DFT results

r²SCAN gives an O atom (bonded to 1 In and 2 Ga; 3.93 Å from the defect) at an O vacancy holding two H (charge +2; as one H on metal and a hydroxyl; the missing O was bonded to 2 In and 1 Ga; nearest metals Ga at 1.9 Å, In at 2.2 Å, In at 2.2 Å, In at 3.4 Å and In at 3.7 Å) in non-crystalline In-Ga oxide of metal composition In:Ga = 2:1 (remark: not checked against measurements; a learned potential made the glass; without the cell's charged background, about 0.2 eV higher per unit of positive charge; with the core hole its sign may differ) an O 1s binding energy shift in the initial-state approximation, relative to the O mean in the pristine film of -0.12 eV and an initial-state O 1s core-level shift (CLS) from the same atom's binding energy in the pristine structure of 0.16 eV. r²SCAN predicts that an O atom (bonded to 3 In and 1 Zn; 3.51 Å from the defect) at an O vacancy with one H 3.1 Å away (charge -1; as H on metal; the missing O was bonded to 4 In; the metals nearest to the vacant site are In at 1.7 Å, In at 1.9 Å, In at 2.2 Å, In at 3.1 Å and In at 3.7 Å) in amorphous indium gallium zinc oxide with an atomic ratio of In:Ga:Zn = 10:1:1 (remark: not checked against measurements; a learned potential made the glass; it may ionize in a larger cell; metals trap two of the electrons, and in HSE06 such forms are almost never as stable as charge +1; without the cell's charged background, about 0.2 eV higher per unit of positive charge; with the core hole its sign may differ) has an O 1s binding energy shift in the initial-state approximation, relative to the O mean in the pristine film of 0.26 eV and an initial-state O 1s core-level shift (CLS) from the same atom's binding energy in the pristine structure of 0.09 eV. r²SCAN gives an O atom (bonded to 2 Ga and 1 Zn; 3.76 Å from the defect) at an O vacancy (charge +2; the missing O was bonded to 1 In, 2 Ga and 1 Zn; nearest metals In at 2.1 Å, Zn at 2.3 Å, Ga at 2.4 Å, Ga at 2.4 Å and In at 2.8 Å) in amorphous indium gallium zinc oxide with an atomic ratio of In:Ga:Zn = 1:3:2 (remark: not checked against measurements; a learned potential made the glass; without the cell's charged background, about 0.2 eV higher per unit of positive charge; with the core hole its sign may differ) an O 1s binding energy shift in the initial-state approximation, relative to the O mean in the pristine film of 0.43 eV and an initial-state O 1s core-level shift (CLS) from the same atom's binding energy in the pristine structure of 0.21 eV. r²SCAN predicts that an O atom (bonded to 2 In and 1 Ga; to 2 In, 1 Ga and 1 Zn without the defect; 2.77 Å from the defect) at an O vacancy holding one H (charge -1; as H on metal; the missing O was bonded to 2 In, 1 Ga and 1 Zn; nearest metals In at 1.7 Å, Ga at 2.0 Å, In at 2.4 Å, Zn at 2.7 Å and Zn at 3.4 Å) in a-InGaZnO4 (low density, 4.75 g/cc) (remark: not checked against measurements; a learned potential made the glass; it may ionize in a larger cell; metals trap two of the electrons, and in HSE06 such forms are almost never as stable as charge +1; without the cell's charged background, about 0.2 eV higher per unit of positive charge; with the core hole its sign may differ) has an O 1s binding energy shift in the initial-state approximation, relative to the O mean in the pristine film of 0.43 eV and an initial-state O 1s core-level shift (CLS) from the same atom's binding energy in the pristine structure of -0.21 eV. r²SCAN gives an O atom (bonded to 1 In, 1 Ga and 1 Zn; 3.04 Å from the defect) at an O vacancy with one H 2.1 Å away (charge -1; as H on metal; the missing O was bonded to 2 In and 2 Zn; the metals nearest to the vacant site are In at 1.4 Å, Zn at 2.2 Å, Zn at 2.6 Å, Zn at 2.7 Å and In at 2.7 Å) in amorphous indium gallium zinc oxide with an atomic ratio of In:Ga:Zn = 5:1:6 (remark: not checked against measurements; a learned potential made the glass; the structure isn't a minimum in HSE06; it may ionize in a larger cell; metals trap two of the electrons, and in HSE06 such forms are almost never as stable as charge +1; without the cell's charged background, about 0.2 eV higher per unit of positive charge; with the core hole its sign may differ) an O 1s binding energy shift in the initial-state approximation, relative to the O mean in the pristine film of 0.09 eV and an initial-state O 1s core-level shift (CLS) from the same atom's binding energy in the pristine structure of 0.18 eV. r²SCAN gives an O atom (bonded to 3 Ga; 3.22 Å from the defect) at interstitial H (charge -1; as a hydroxyl; nearest metals Ga at 2.3 Å, Zn at 2.5 Å, Ga at 2.7 Å, Zn at 2.8 Å and Ga at 2.9 Å) in non-crystalline Ga-Zn oxide of metal composition Ga:Zn = 2:1 (remark: not checked against measurements; a learned potential made the glass; metals trap two of the electrons; without the cell's charged background, about 0.2 eV higher per unit of positive charge; with the core hole its sign may differ) an O 1s binding energy shift in the initial-state approximation, relative to the O mean in the pristine film of -0.40 eV and an initial-state O 1s core-level shift (CLS) from the same atom's binding energy in the pristine structure of -0.47 eV. r²SCAN gives an O atom (bonded to 1 In and 2 Ga; to 1 In and 3 Ga without the defect; 2.60 Å from the defect) at an O vacancy holding one H (charge -1; as H on metal; the missing O was bonded to 1 In, 2 Ga and 1 Zn; nearest metals Zn at 1.6 Å, Ga at 2.0 Å, Ga at 2.1 Å, In at 2.5 Å and Ga at 2.9 Å) in amorphous indium gallium zinc oxide with an atomic ratio of In:Ga:Zn = 2:3:1 (remark: not checked against measurements; a learned potential made the glass; it may ionize in a larger cell; metals trap two of the electrons, and in HSE06 such forms are almost never as stable as charge +1; without the cell's charged background, about 0.2 eV higher per unit of positive charge; with the core hole its sign may differ) an O 1s binding energy shift in the initial-state approximation, relative to the O mean in the pristine film of -0.25 eV and an initial-state O 1s core-level shift (CLS) from the same atom's binding energy in the pristine structure of 0.01 eV. r²SCAN predicts that an O atom (bonded to 2 In and 1 Ga; 2.88 Å from the defect) at an O vacancy holding one H (charge -1; as H on metal; the missing O was bonded to 1 In, 1 Ga and 1 Zn; nearest metals Ga at 1.5 Å, In at 1.9 Å, Zn at 2.4 Å, Ga at 3.4 Å and Ga at 3.6 Å) in amorphous indium gallium zinc oxide with an atomic ratio of In:Ga:Zn = 2:1:1 (remark: not checked against measurements; a learned potential made the glass; it may ionize in a larger cell; metals trap two of the electrons, and in HSE06 such forms are almost never as stable as charge +1; without the cell's charged background, about 0.2 eV higher per unit of positive charge; with the core hole its sign may differ) has an O 1s binding energy shift in the initial-state approximation, relative to the O mean in the pristine film of -0.36 eV and an initial-state O 1s core-level shift (CLS) from the same atom's binding energy in the pristine structure of -0.07 eV.